Formula; Space group; Case; Theory; Result
GeSiN2O; Cm; neutral Si vacancy, under -2.25% of biaxial strain in the (100) plane (on the ordered crystal's own axes), 30-atom cell; PBEsol; net spin moment of the cell 4.001 μB
(0 1 0)-oriented NiPdGeSi surface; Pmn2_1; 17.2 Å slab; r2SCAN; work function 4.85 eV